DFT results

We ran HSE06 ΔSCF on an added Al atom (bonded to 1 O at 1.70 Å, 1 Si at 2.37 Å and 1 Ge at 2.39 Å; 0.7 Å into the Si0.75Ge0.25 from the Si0.75Ge0.25/SiO2 interface at the channel's upper face) at a Si dangling bond (backed by one Ge, one O and one Si) with Al in place of the Si (charge 0; 0.7 Å into the Si0.75Ge0.25 from the Si0.75Ge0.25/SiO2 interface at the channel's upper face) in a stack of HfO2/SiO2 on Si0.75Ge0.25(001) pseudomorphically strained to Si (remark: atoms' shifts narrowly missed their lab check; one small model of the interface; the alloy is an ordered stand-in) and found that its Al 2p core-level energy below the Si0.75Ge0.25 valence band maximum, with one-point calibration to experiment is 73.48 eV.